First-principles data

Within PBEsol, hexagonal CaZn2O3 (space group #186) (remark: doubtful) is found to have an ε_s of 9.8.
trigonal Y2CN2O2 (space group #164) (+4.5% shear deformation between [11-20] and [1-100]) was studied in r²SCAN, where its ε_s equals 11.0.